r2SCAN+rVV10 predicts that InCuSiSe4 (I-4, tetragonal) (evaluated at temperature T = 600 K) has a cubic force at classical thermal amplitudes (% of harmonic) of 27, a Γ_4ph as a percentage of Γ_total for heat-carrying phonons of 23 and a percentage contribution of tunneling to thermal conductivity of 5.
r2SCAN+rVV10 predicts that ordered W0.5Mo0.5Te0.5Se1.5 (P-6m2, hexagonal) (evaluated at temperature T = 600 K) has a cubic force at classical thermal amplitudes (% of harmonic) of 18, a Γ_4ph as a percentage of Γ_total for heat-carrying phonons of 4 and a percentage contribution of tunneling to thermal conductivity of 0.00.
r2SCAN predicts that CaPtF6 (calcium platinum fluoride) (P-31c, trigonal) (evaluated at temperature T = 300 K) has a cubic force at classical thermal amplitudes (% of harmonic) of 17, a Γ_4ph as a percentage of Γ_total for heat-carrying phonons of 26 and a percentage contribution of tunneling to thermal conductivity of 22.
r2SCAN predicts that Mg2MoO7Se (P21, monoclinic) (evaluated at temperature T = 600 K) has a cubic force at classical thermal amplitudes (% of harmonic) of 21, a Γ_4ph as a percentage of Γ_total for heat-carrying phonons of 29 and a percentage contribution of tunneling to thermal conductivity of 49.
r2SCAN+U gives La3VO6 (lanthanum vanadium oxide) (Cmc21, orthorhombic) (evaluated at temperature T = 600 K) a cubic force at classical thermal amplitudes (% of harmonic) of 23, a Γ_4ph as a percentage of Γ_total for heat-carrying phonons of 13 and a percentage contribution of tunneling to thermal conductivity of 36.
r2SCAN+rVV10 predicts that SiS2O8 (C2/m, monoclinic) (evaluated at temperature T = 300 K) has a cubic force at classical thermal amplitudes (% of harmonic) of 12, a Γ_4ph as a percentage of Γ_total for heat-carrying phonons of 27 and a percentage contribution of tunneling to thermal conductivity of 4.
r2SCAN+rVV10 predicts that K2NaAlAs2 (potassium sodium aluminum arsenide) (Ibam, orthorhombic) (evaluated at temperature T = 300 K) has a cubic force at classical thermal amplitudes (% of harmonic) of 23, a Γ_4ph as a percentage of Γ_total for heat-carrying phonons of 10 and a percentage contribution of tunneling to thermal conductivity of 5.
r2SCAN gives ZrP2S6 (P42/m, tetragonal) (evaluated at temperature T = 300 K) a cubic force at classical thermal amplitudes (% of harmonic) of 15, a Γ_4ph as a percentage of Γ_total for heat-carrying phonons of 9 and a percentage contribution of tunneling to thermal conductivity of 8.
r2SCAN gives Co3NiSi8 (cobalt nickel silicide) (Pm-3m, cubic) (evaluated at temperature T = 600 K) a cubic force at classical thermal amplitudes (% of harmonic) of 22, a Γ_4ph as a percentage of Γ_total for heat-carrying phonons of 9 and a percentage contribution of tunneling to thermal conductivity of 5.
r2SCAN gives ZnBe2Se3 (zinc beryllium selenide) (Cc, monoclinic) (evaluated at temperature T = 300 K) a cubic force at classical thermal amplitudes (% of harmonic) of 17, a Γ_4ph as a percentage of Γ_total for heat-carrying phonons of 6 and a percentage contribution of tunneling to thermal conductivity of 1.
r2SCAN gives ordered Hf0.25Zr0.75O2 (I-42m, tetragonal) (evaluated at temperature T = 300 K) a cubic force at classical thermal amplitudes (% of harmonic) of 12, a Γ_4ph as a percentage of Γ_total for heat-carrying phonons of 13 and a percentage contribution of tunneling to thermal conductivity of 23.
r2SCAN+rVV10 predicts that NbSe2Br2 (C2/m) (at 600 K) has a cubic force at classical thermal amplitudes (% of harmonic) of 22, a Γ_4ph as a percentage of Γ_total for heat-carrying phonons of 12 and a percentage contribution of tunneling to thermal conductivity of 6.